{"formula": "am-In2O3", "case": "In atom (bonded to 6 O; 3.13 Å from the defect) at interstitial H (charge -1; as H on metal; nearest metals In at 1.7 Å, In at 3.1 Å, In at 3.1 Å, In at 3.2 Å and In at 3.5 Å)", "xc": "r2SCAN meta-GGA", "remark": "not checked against measurements; a learned potential made the glass; usually not the lowest form at this charge; includes a lasting rearrangement of the glass; without the cell's charged background, about 0.2 eV higher per unit of positive charge; with the core hole its sign may differ", "initial-state indium 1s core-electron binding energy minus its mean value in the film without defects [eV]": 0.14, "initial-state ΔBE(In 1s) vs. the same atom without the defect [eV]": 0.24}
{"formula": "a-In-Zn-O (cation ratio In:Zn = 2:1)", "case": "In atom (bonded to 6 O; 2.61 Å from the defect) at an O vacancy holding two H (charge +2; as one H on metal and a hydroxyl; the missing O was bonded to 4 In; nearest metals In at 1.9 Å, In at 2.0 Å, In at 2.4 Å, In at 2.6 Å and In at 3.3 Å)", "xc": "r2SCAN meta-GGA", "remark": "not checked against measurements; a learned potential made the glass; includes a lasting rearrangement of the glass; without the cell's charged background, about 0.2 eV higher per unit of positive charge; with the core hole its sign may differ", "initial-state indium 1s core-electron binding energy minus its mean value in the film without defects [eV]": 0.22, "initial-state ΔBE(In 1s) vs. the same atom without the defect [eV]": 0.28}
{"formula": "a-In-Ga-O (cation ratio In:Ga = 2:1)", "case": "In atom (bonded to 6 O; to 7 O without the defect; 2.43 Å from the defect) at an O vacancy holding one H (charge +1; as H on metal; the missing O was bonded to 2 In and 2 Ga; nearest metals Ga at 1.8 Å, In at 2.2 Å, Ga at 2.3 Å, In at 2.4 Å and Ga at 3.4 Å)", "xc": "r2SCAN meta-GGA", "remark": "not checked against measurements; a learned potential made the glass; the structure isn't a minimum in HSE06; without the cell's charged background, about 0.2 eV higher per unit of positive charge; with the core hole its sign may differ", "initial-state indium 1s core-electron binding energy minus its mean value in the film without defects [eV]": 0.58, "initial-state ΔBE(In 1s) vs. the same atom without the defect [eV]": 0.30}
{"formula": "amorphous In-Ga oxide (In:Ga = 1:2)", "case": "In atom (bonded to 5 O; 2.52 Å from the defect) at an O vacancy holding two H (charge +2; as one H on metal and a hydroxyl; the missing O was bonded to 2 In and 1 Ga; nearest metals Ga at 1.9 Å, In at 2.7 Å, Ga at 3.0 Å, Ga at 3.2 Å and In at 3.4 Å)", "xc": "r2SCAN meta-GGA", "remark": "not checked against measurements; a learned potential made the glass; without the cell's charged background, about 0.2 eV higher per unit of positive charge; with the core hole its sign may differ", "initial-state indium 1s core-electron binding energy minus its mean value in the film without defects [eV]": 0.35, "initial-state ΔBE(In 1s) vs. the same atom without the defect [eV]": 0.53}